Simulation summary

DFT (r2SCAN) gives Sc2Ir3Si5 (Ibam) a closest Ir–Si contact distance of 2.28 Å and a closest Sc–Si contact distance of 2.88 Å.
r²SCAN+rVV10 predicts that Ga₂AuCl₈ (C2/m, #12) has a closest Ga–Cl contact distance of 2.12 Å and a closest Au–Cl contact distance of 2.45 Å.
DFT (r2SCAN) predicts that InZnRhZr (F4̄3m, #216) has a closest Rh–In contact distance of 2.82 Å, a closest Zr–Rh contact distance of 2.82 Å and a closest Zr–Zn contact distance of 2.82 Å.
r²SCAN+U+rVV10 predicts that NiRb₂Br₄Cl₂ (I4/mmm, #139) has a closest Ni–Cl contact distance of 2.27 Å, a closest Ni–Br contact distance of 2.45 Å and a closest Rb–Cl contact distance of 3.46 Å.
DFT (r2SCAN) predicts that Ta4Cr9 (R-3m) has a distance between nearest chromium atoms of 2.32 Å and a closest Ta–Cr contact distance of 2.77 Å.
r²SCAN+rVV10 predicts that K2Ag2SnTe4 (Fmm2) has a closest Ag–Te contact distance of 2.77 Å, a closest Sn–Te contact distance of 2.78 Å and a closest K–Ag contact distance of 3.54 Å.
DFT (r2SCAN) gives AuNiLa (P2₁/c, #14) a distance between nearest nickel atoms of 2.40 Å, a closest Ni–Au contact distance of 2.61 Å and a closest La–Ni contact distance of 2.88 Å.
r²SCAN+rVV10 gives GaSbS3 (P21/c) a closest Ga–S contact distance of 2.29 Å and a closest Sb–S contact distance of 2.46 Å.
r²SCAN+U gives CrBePbF₆ (P1, #1) a closest Be–F contact distance of 1.53 Å, a closest Cr–F contact distance of 1.94 Å and a closest Pb–F contact distance of 2.25 Å.
r²SCAN+rVV10 gives AuIn2Te (R-3m) a closest Au–In contact distance of 2.83 Å and a closest In–Te contact distance of 3.09 Å.
DFT (r2SCAN) predicts that Al₃Sc₉O₂ (P3̄m1, #164) has a closest Sc–O contact distance of 2.18 Å and a closest Sc–Al contact distance of 3.11 Å.
DFT (r2SCAN) gives CsPu2O8 (P1) a closest Pu–O contact distance of 1.78 Å and a closest Cs–O contact distance of 3.09 Å.
DFT (r2SCAN) gives In₃Ni₂Mg₈ (Cmmm, #65) a closest Mg–Ni contact distance of 2.57 Å, a distance between nearest magnesium atoms of 2.73 Å and a closest Mg–In contact distance of 2.91 Å.
DFT (r2SCAN) predicts that ZnZr₅As₃ (P6₃/mcm, #193) has a closest Zr–Zn contact distance of 2.68 Å, a closest Zr–As contact distance of 2.82 Å and a distance between nearest zirconium atoms of 2.82 Å.
r²SCAN+rVV10 predicts that Cu₂Ca₂Sr (Cmc2₁, #36) has a distance between nearest copper atoms of 2.47 Å, a closest Ca–Cu contact distance of 2.93 Å and a closest Sr–Cu contact distance of 3.15 Å.
r²SCAN+rVV10 predicts that NpIn₂Cl₈ (C2/m, #12) has a closest In–Cl contact distance of 2.36 Å and a closest Np–Cl contact distance of 2.51 Å.